formula  symmetry  case  theory  result
CuBe₂AsS  P4/nmm  -  r²SCAN+rVV10  theoretical density 4.23 g/cm³; energy above the lowest-energy combination of other phases 195 meV atom⁻¹; energy of cohesion 4.00 eV/atom
BaCa₂I₃Br₃  P2₁/m  -  DFT (PBE)  volume 58 Å³/atom
LiOH·H₂O  Pm  -  r²SCAN+D4  calculated E_g^dir 5.58 eV
FeF4  Fdd2  element: Li  r²SCAN+U  average Li binding energy at interstitial sites 6.57 eV/atom; mean lithium intercalation potential 6.57 V; volumetric swelling on lithium uptake 7.0 %; energy above the convex hull of competing phases when fully loaded with lithium -2 meV atom⁻¹; average voltage V_ave on Li uptake 6.57 V
Na₄OI₂  I4/mmm  -  HSE06 hybrid DFT  calculated band-gap energy 3.7 eV
Cs₂AgNbS₄  Fddd  -  r²SCAN+rVV10  magnetic moment per atom 0.0 μB/atom
Sb(ClO₂)Cl₂  C2/c  -  r²SCAN+D4  heat of formation -0.6 eV/atom
Ca₃BiI₃  Pm3̄m  -  r²SCAN+rVV10  magnetic moment per atom 0.0 μB/atom
TlAl(SO₄)₂  P3̄m1  -  HSE06 hybrid DFT  heat of formation -1.8 eV/atom
Co₅Se₄  P4mm  -  r2SCAN meta-GGA  theoretical density 6.32 g/cm³; energy of cohesion 3.89 eV/atom; total DOS at the Fermi energy 0.162 per eV per atom
La2NBr3  Ibam  -  HSE06 hybrid DFT  calculated E_g^dir 4.16 eV
NaBaAs  P6̄2m  -  r²SCAN+rVV10  theoretical density 4.37 g/cm³; energy above the lowest-energy combination of other phases -77 meV atom⁻¹; energy of cohesion 3.22 eV/atom
RbCoO2  I-42d  -  r²SCAN+U  largest atomic magnetic moment 2.72 Bohr magnetons; magnetic polarization J 0.00 T; lowest energy among non-FM spin configurations, referenced to FM -261 meV per magnetic atom
Gd₂Re₃Ru  P6₃/mmc  -  r2SCAN meta-GGA  B_0 194 GPa
Ti₄H₅  P4̄3m  -  r2SCAN meta-GGA  volume 9 Å³/atom
Cs2PbCuCl6  I4/mmm  -  r²SCAN+rVV10  B_0 33 GPa
KLaTc₂O₆  P4/mmm  -  r2SCAN meta-GGA  largest atomic magnetic moment 1.38 Bohr magnetons; magnetic polarization J 0.00 T; lowest energy among non-FM spin configurations, referenced to FM -400 meV per magnetic atom
YCu2O4  I41/a  -  DFT (PBE)  theoretical density 5.94 g/cm³; energy above the lowest-energy combination of other phases -32 meV atom⁻¹; energy of cohesion 5.05 eV/atom; total DOS at the Fermi energy 0.12 per eV per atom
K₂PdTe₂  Immm  -  DFT (PBE)  calculated band-gap energy 0.4 eV
Nb₃Ni  Pm3̄n  -  DFT (PBE)  heat of formation -0.1 eV/atom
Si  C2/m  -  r2SCAN meta-GGA  magnetic moment per atom 0.0 μB/atom
Be2PCl  Pna21  -  r²SCAN+rVV10  heat of formation -0.7 eV/atom
BaAg₂CdSb₂  P2₁/m  -  r²SCAN+rVV10  heat of formation -0.5 eV/atom
BaTcO3  Pm-3m  -  r2SCAN meta-GGA  volume 13 Å³/atom